Compound  Case  Theory  net spin magnetization integrated over the cell [μ_B]  Largest atomic spin magnetic moment [μ_B]
M-type lutetium tantalate  point defect Ni_Ta, 1/4 substitution  r2SCAN  1  0.268